| Crystal | Symmetry | System | Theory | E$_{surf}$ [J/m^2] |
|---|---|---|---|---|
| Pt2BP7F24 | Pm | (010) surface | r²SCAN+rVV10 | 0.09 |
| Ag3VO4 | P-43n | (100) surface | r2SCAN | 0.48 |